Q: What does PBEsol ΔSCF on r2SCAN+rVV10 geometries give for a surface Si atom (bonded to 4 O, and to N of the adsorbate; 1.5 Å below the adsorbate-free surface's top heavy atom) beside intact adsorbed NMe3 on dehydrated amorphous SiO₂ with strained, exposed Si sites and 1.4 free OH/nm² (adsorption density 0.69 nm⁻²) (remark: its lab check passed, but had no case like this; one small patch, and a learned potential made the glass; the surface is metastable, as it has a lower form)?
A: The Si 2p3/2 XPS peak position on a binding-energy scale zeroed at the adsorbate-free surface's vacuum level and calibrated with one measured line is 108.86 eV and the silicon 2p3/2 core-electron binding energy shift (ΔCEBE) from the same level in the substrate is 0.29 eV.